ordered Sc3Si0.5Ge0.5C (#225), (001) biaxial strain, ε = +1.6%; DFT-PBEsol (remark: without LO-TO splitting); highest optical phonon frequency at Γ 603 1/cm
Pt2YCa (#123); DFT-PBEsol; resistivity ρ at 300 K 6.8 μΩ cm
Co2YGe2 (#139), (001) biaxial strain, ε = +1.5%; WC; near-Fermi-level density of states (DOS, window half-width ≈ 0.2 eV) 0.803 states/eV per atom
Al3CuRu2 (#65); DFT-PBEsol (remark: without LO-TO splitting); highest optical phonon frequency at Γ 391 1/cm
AlIn2AsSb2 (#156), (0001) biaxial strain, ε = +2%; DFT-PBEsol (remark: without LO-TO splitting); highest optical phonon frequency at Γ 332 1/cm
ZrBi2O5 (#36); DFT-PBEsol; E_f -1.99 eV atom⁻¹
ordered Sn0.1Si0.9 (#44); MS-B86bl; harmonic average of the effective mass of holes over crystal directions 0.290 m0
Li2CaSi (F-43m); PET-OMat-S (machine-learned potential); G_VRH 11.42 GPa; aggregate Young's modulus Y (VRH) 30.92 GPa; second-order elastic constant C11 50.63 GPa; second-order elastic constant C12 27.41 GPa; second-order elastic constant C44 11.30 GPa; Poisson's ratio (Hill) 0.353